Simulation summary

DFT-r2SCAN predicts that SrZnTe2 in P21/m has a density of 5.06 g/cm³, an energy above competing phases of 56 meV/atom and a cohesive energy of 3.20 eV/atom. DFT-r2SCAN gives triclinic V12O29 (vanadium oxide) in P1 a density of 3.74 g/cm³ and a cohesive energy of 5.86 eV/atom. r²SCAN+rVV10 gives Ir2WO7 in P-1 a density of 10.38 g/cm³, an energy above competing phases of 78 meV/atom, a cohesive energy of 5.80 eV/atom and a states at Fermi level of 0.32 per eV per atom. DFT-r2SCAN predicts that ScIn3O6 in P2/c has a density of 6.29 g/cm³, an energy above competing phases of 14 meV/atom and a cohesive energy of 5.17 eV/atom.